HfZrN2 (Pm), B substituting for N (site 1 of 6), 1 in 12 | r2SCAN (remark: doubtful) | ΔE_sub 2.00 eV
ScGe2SbSe5, substitutional Sn on the Sb site in a sheet, on 1 of 4 sublattice sites | PET-OMAD-S (machine-learned potential) | ΔE_sub -0.49 eV
monoclinic InGaSb2 (Cm), substitutional Zn on the Ga site (6-fold site), on 1 of 8 sublattice sites | r²SCAN+rVV10 (remark: doubtful: it includes the strain energy of another functional's geometry) | ΔE_sub 0.10 eV
trigonal HfNbC2 (P3m1), substitutional Si on the C site, on 1 of 18 sublattice sites | r2SCAN | ΔE_sub 1.86 eV
triclinic CoAl7 (P-1), substitutional Mn on the Co site, on 1 of 4 sublattice sites | PBE (remark: doubtful: it includes the strain energy of another functional's geometry) | ΔE_sub 0.26 eV
monoclinic YNbSe4 (P2/m), substitutional W on the Nb site, on 1 of 4 sublattice sites | r2SCAN (remark: doubtful: it includes the strain energy of another functional's geometry) | ΔE_sub 2.25 eV
trigonal Ba3TaTi2O9 (P-3m1), substitutional N on the O site (next to 2 Ti), on 1 of 18 sublattice sites | SevenNet-l3i5 (machine-learned potential) | ΔE_sub 2.85 eV
rhombohedral InAuSb2 (R3m), substitutional Sn on the In site, on 1 of 7 sublattice sites | PBE | ΔE_sub -0.31 eV
rocksalt HfN (Fm-3m), substitutional C on the N site, on 1 of 16 sublattice sites | r2SCAN (remark: doubtful) | ΔE_sub 0.92 eV
tetragonal AlCu (P4/mmm), substitutional Fe on the Cu site, +1.5% (001) epitaxial strain, dopant fraction 1/16 | PET-OMat-S (machine-learned potential) | ΔE_sub -0.88 eV
trigonal WMoSe3Te (P3m1), substitutional Bi on the Mo site, on 1 of 4 sublattice sites | SevenNet-0 (machine-learned potential) (remark: doubtful: it includes the strain energy of another functional's geometry) | ΔE_sub 2.61 eV
trigonal SrMn2As2 (P-3m1), substitutional P on the As site, on 1 of 12 sublattice sites | r2SCAN (remark: not the ground state; doubtful: it includes the strain energy of another functional's geometry) | ΔE_sub -0.10 eV
HfZrS4 (P2/m), Cl substituting for S (next to 1 Hf and 2 Zr), under +2% of biaxial strain in the (100) plane ({0001} on the underlying hexagonal axes), 1 in 16 | r²SCAN+rVV10 (remark: doubtful: it includes the strain energy of another functional's geometry) | ΔE_sub -0.17 eV
trigonal ZrOsP (P31m), substitutional Se on the P site (next to 6 Os and 3 Zr), on 1 of 9 sublattice sites | RPBE (remark: doubtful: it includes the strain energy of another functional's geometry) | ΔE_sub 1.98 eV
rhombohedral Hf2CN (R-3m), substitutional B on the C site, on 1 of 7 sublattice sites | SevenNet-0 (machine-learned potential) | ΔE_sub 0.98 eV
trigonal LaAl2Ge2 (P-3m1), substitutional In on the Ge site, on 1 of 12 sublattice sites | optB86b-vdW (remark: doubtful: it includes the strain energy of another functional's geometry) | ΔE_sub 0.99 eV
CdCl2 (C2/m), Zn substituting for Cd, 1 in 12 | rev-vdW-DF2 | ΔE_sub 0.06 eV
hexagonal MgGa3 (P63/mmc), substitutional Cd on the Mg site, on 1 of 6 sublattice sites | PBEsol | ΔE_sub 0.59 eV
PbFI, substitutional Au on the Pb site in a sheet, at an equibiaxial in-plane strain of +1.5%, 1 of every 8 replaced | PBE | ΔE_sub 2.34 eV
orthorhombic GeSiO4 (C2221), substitutional P on the O site (site 1 of 2), on 1 of 16 sublattice sites | SevenNet-l3i5 (machine-learned potential) | ΔE_sub 4.91 eV
C15 HfNi2 (Fd-3m), Ir substituting for Ni, 1 in 16 | PBE | ΔE_sub -0.80 eV
Al4As3P (P-43m), Zn substituting for Al, 1 in 16 | r2SCAN (remark: doubtful: it includes the strain energy of another functional's geometry) | ΔE_sub 1.47 eV
hexagonal WSSe (P-6m2), substitutional P on the Se site, on 1 of 8 sublattice sites | LDA (remark: doubtful: it includes the strain energy of another functional's geometry) | ΔE_sub 1.16 eV
rhombohedral InGa2AlO6 (R3), substitutional Cd on the Al site, on 1 of 4 sublattice sites | PET-OMat-S (machine-learned potential) | ΔE_sub 6.39 eV
rhombohedral InGaSe3 (R32), substitutional Zn on the Ga site, on 1 of 6 sublattice sites | PET-OMat-S (machine-learned potential) | ΔE_sub 0.29 eV
fluorite-type PtAl2, substitutional Pb on the Al site, on 1 of 16 sublattice sites | SCAN (remark: doubtful: it includes the strain energy of another functional's geometry) | ΔE_sub 2.29 eV
triclinic NaLiSn4As4 (P-1), substitutional Sb on the Sn site (site 1 of 2), on 1 of 12 sublattice sites | r2SCAN | ΔE_sub -0.05 eV
cubic LuCu5, substitutional Zn on the Cu site (16-fold site), on 1 of 20 sublattice sites | PBE | ΔE_sub -0.30 eV
La2PbSnO6 (R-3), In substituting for Pb, 1 in 4 | PBE+D3(BJ) (remark: doubtful: it includes the strain energy of another functional's geometry) | ΔE_sub 0.64 eV
hexagonal InGaTe2 (P-6m2), substitutional Pb on the Ga site, on 1 of 8 sublattice sites | LDA (remark: doubtful: it includes the strain energy of another functional's geometry) | ΔE_sub 1.02 eV
anhydrite (CaSO4) (Cmcm), In substituting for Ca, 1 in 8 | PBEsol | ΔE_sub 6.18 eV
trigonal TlIn3N4 (P3m1), substitutional Hg on the In site (site 2 of 3), on 1 of 12 sublattice sites | PET-OMat-S (machine-learned potential) | ΔE_sub 3.02 eV